Calculated properties

GaCeRbS4 [P21/m] by r²SCAN+rVV10 -> hole mass (along b) 0.27 m_e, hole mass (along a) 1.4 m_e, hole mass (normal to the ab plane) 10 m_e
NiRh2Ge [Fmmm] by r2SCAN meta-GGA -> absorption of a small sphere in water (400 to 700 nm) 12 μm²/μm³, absorption of a small sphere in water (700 to 1350 nm) 3.8 μm²/μm³
Nb3Bi5O15 [Pnc2] by HSE06 hybrid DFT -> calculated least direct gap 2.56 eV, calculated band gap with spin-orbit coupling 2.68 eV, calculated least direct gap with spin-orbit coupling 2.68 eV
PuRbFr2Cl6 [Fm-3m] by r²SCAN+rVV10 -> nearest neighbours (Pu–Cl) 2.69 Å, nearest neighbours (Rb–Cl) 3.05 Å, nearest neighbours (Fr–Cl) 4.07 Å